First-principles data

With r2SCAN, we obtain for the (0001) surface plane of ScFe6Ge6 (scandium iron germanide) (P6/mmm) (terminated by half a plane of Ge, with Ge beneath) a directionally averaged tensile surface stress of 2.5 N/m.